Simulation summary

Compound, Space group, Method, Result
Zn3Pt4Zr, Pmma, r²SCAN, average Bader volume per Zr atom 11.7 Å^3; average Bader volume per Pt atom 19.5 Å^3; average Bader volume per Zn atom 10.9 Å^3
Au6Tl4S5, P31m, r²SCAN+rVV10, average Bader volume per Tl atom 28.7 Å^3; average Bader volume per Au atom 25.4 Å^3; average Bader volume per S atom 23.2 Å^3
Pd4Sr2LiAs3, P-4m2, r²SCAN, average Bader volume per Li atom 3.5 Å^3; average Bader volume per Sr atom 18.3 Å^3; average Bader volume per Pd atom 22.2 Å^3; average Bader volume per As atom 21.8 Å^3
CaMg6ZnO8, P4/mmm, r²SCAN, average Bader volume per Ca atom 9.6 Å^3; average Bader volume per Mg atom 4.7 Å^3; average Bader volume per Zn atom 8.5 Å^3; average Bader volume per O atom 14.3 Å^3
Ag2Te, Pmmn, r²SCAN, average Bader volume per Ag atom 21.1 Å^3; average Bader volume per Te atom 31.1 Å^3
Fr2ZnF5, P4/mmm, r²SCAN, average Bader volume per Fr atom 38.6 Å^3; average Bader volume per Zn atom 7.5 Å^3; average Bader volume per F atom 15.3 Å^3
Al9Ru2Ca, P6/mmm, r²SCAN, average Bader volume per Ca atom 14.6 Å^3; average Bader volume per Ru atom 34.8 Å^3; average Bader volume per Al atom 13.4 Å^3
Ru3Ba8N8, C2/m, r²SCAN, average Bader volume per Ba atom 27.3 Å^3; average Bader volume per Ru atom 25.3 Å^3; average Bader volume per N atom 17.3 Å^3